DFT results

Calculations on Xe (space group P63/mmc) (at 4 GPa) with r2SCAN+D3(BJ) yield an enthalpy relative to the fcc phase of -0.15 meV atom⁻¹.